Within MEAM (force field), Mn5Fe2Ni7 (space group P4/mmm, No. 123) (+2.4% equibiaxial strain in (001)) is found to have an E(ε) − E(0) of 3.881 meV atom⁻¹ and a mean in-plane stress (negative in compression) of 2.270 GPa.
HfTiGe2O8 (space group Imm2) (+0.75% biaxial strain in the (001) plane) was studied in DFT (PBEsol), where its E(ε) − E(0) equals 1.120 meV atom⁻¹ and its mean in-plane stress (negative in compression) equals 2.597 GPa.
Within DFT (PBEsol), Co7Al (space group Fm-3m) (+0.75% biaxial strain in the (001) plane) is found to have an E(ε) − E(0) of 0.802 meV atom⁻¹ and a mean in-plane stress (negative in compression) of 1.572 GPa.
In (space group I4/mmm, No. 139) (under uniaxial strain of +3% in the [001] direction, other dimensions fixed) was studied in PBEsol+D3 (remark: doubtful: the k-mesh, or the interpolation on it, may be too coarse), where its E(ε) − E(0) equals 3.639 meV atom⁻¹ and its σ (uniaxial, tension positive) equals 1.957 GPa.
MgZrPd2 (space group Cmmm) (+1.5% biaxial strain in the (100) plane) was studied in PET-OMAD-S (machine-learned potential) (remark: doubtful: it relaxed to a cell whose proportions differ from the given one's by over 8%), where its E(ε) − E(0) equals 2.743 meV atom⁻¹ and its mean in-plane stress (negative in compression) equals 1.710 GPa.
Within PET-MAD-S 1.6 (machine-learned potential), Pb4SnS3Se2 (space group I4/mmm) (-2% uniaxial strain along [110]) is found to have an E(ε) − E(0) of 4.546 meV atom⁻¹ and a σ (uniaxial, tension positive) of -2.698 GPa.
Bi8Te3 (space group R-3m, No. 166) (-1.5% equibiaxial strain in (0001)) was studied in r2SCAN meta-GGA, where its E(ε) − E(0) equals 3.258 meV atom⁻¹ and its mean in-plane stress (negative in compression) equals -0.959 GPa.
Within rev-vdW-DF2, ordered Zr0.5Ti0.5Te2 (space group P2/m, No. 10) (+2.4% equibiaxial strain in (100)) is found to have an E(ε) − E(0) of 8.044 meV atom⁻¹ and a mean in-plane stress (negative in compression) of 1.962 GPa.